DFT results

At the PBE level, YSc2In2N5 [Immm] (-0.8% biaxial strain in the (001) plane) (remark: doubtful) shows an ε(0) of 56.0.
At the PBEsol level, SiO2 [Fd-3m] (+1.2% uniaxial strain along [001]) shows a theoretical energy gap of 5.46 eV. Experimentally, unstrained SiO2 (amorphous, fused silica) has a band gap of 8.9 eV.
At the PBE level, BaCaZr2O6 [P4/mmm] (started as P4/mmm (form 1)) shows a mean atomic volume of 14.8 Å³/atom.
According to PBE+U, BaSrFeF6 [Aea2] has a magnetic moment per atom of 0.44 μ_B/atom.
According to PET-OMat-S (machine-learned potential), Rb$_{2}$WCl$_{6}$ (rubidium tungsten chloride) [Fm$\bar{3}$m] (on the lattice of Rb2WBr6) has a longitudinal sound velocity v$_{l}$ (polycrystalline) of 1.497 km/s, a transverse sound velocity v$_{t}$ of the polycrystalline aggregate of 0.788 km/s and a Θ$_{D}$ (elastic) of 80.10 K.
At the r²SCAN level, Y$_{2}$InN$_{3}$ (yttrium indium nitride) [I4/mmm] shows a mean atomic volume of 14.1 Å³/atom.
At the PBE level, SnPbS$_{2}$ (tin lead sulfide) [P4/mmm] (remark: without LO-TO splitting) shows a highest-frequency Γ mode without LO–TO splitting of 130 cm⁻¹.
According to rev-vdW-DF2, GeSnO2 [P4mm] has an elastic stiffness constant C$_{33}$ of 40.34 GPa, an elastic stiffness constant C$_{44}$ of 26.84 GPa and a Poisson's ratio (Voigt–Reuss–Hill average) of 0.272.
According to PW91, intermetallic Fe$_{2}$PtNi [Pmmm] (remark: doubtful: it includes the strain energy of another functional's geometry) has an E$_{form}$ of -0.15 eV/atom.
At the r²SCAN level, Ca1 O2 Se1 Ti1 [Amm2] (remark: doubtful: it includes the strain energy of another functional's geometry) shows an E$_{form}$ of -2.57 eV/atom.
At the r2SCAN+rVV10 level, rock-salt SnSb [Fm-3m] (remark: doubtful) shows a N(E) within ~0.2 eV of E$_{F}$ of 0.387 states/eV per atom.
According to HSE06, Sn5Ge11 [Pm] (+1.6% biaxial strain in the (001) plane, other dimensions held) (remark: doubtful: the step to a band edge, which was taken from another method's bands, may not hold here) has a theoretical energy gap of 0.00 eV.
According to PBE0, As2 B5 P3 [R3m] has a theoretical energy gap of 2.44 eV.
According to PBEsol, LuInGa$_{2}$O$_{6}$ (lutetium indium gallium oxide) [P$\bar{3}$m1] has a min. optical phonon freq. at Γ (imag. as negative) of 77.92 cm⁻¹, a mean clamped-ion dielectric constant of 4.362, a long-wavelength index of refraction (isotropic average) of 2.089 and a double refraction (n$_{e}$ − n$_{o}$) of -0.005.
At the PBE+D3(BJ) level, ordered Hf$_{0.2}$Ti$_{0.8}$Se$_{2}$ [P$\bar{3}$m1] (-0.75% biaxial strain in the (0001) plane) shows a N(E) within ~0.4 eV of E$_{F}$ of 0.300 states/eV per atom, a strain-induced change in total energy of 1.224 meV/atom and a mean in-plane stress (negative in compression) of -1.026 GPa.
According to PET-OMat-S+D3(BJ) (machine-learned potential), AlNbO$_{4}$ (aluminum niobium oxide) [P$\bar{4}$m2] has a mean atomic volume of 10.0 Å³/atom.